We ran r²SCAN on HSE06 geometries on a complex of Hf-site Ca and O-site S (Ca_Hf–S_O) in baddeleyite-type HfO2 (charge +1, spin 1/2, on the O site with 3 Hf at a mean 2.08 Å, about C1 symmetry, nucleus: S with 1 O at 1.64 Å, 2 Hf at 2.50 to 2.60 Å and 1 Ca at 2.68 Å, part of the defect and with the most spin) (remark: this charge is never the stable one; the isotropic part lacks core polarization) and found that its ³³S hfcc a_iso is 195 MHz and its ³³S anisotropic hf interaction constant b (A_parallel = a_iso + 2b) is 49.8 MHz.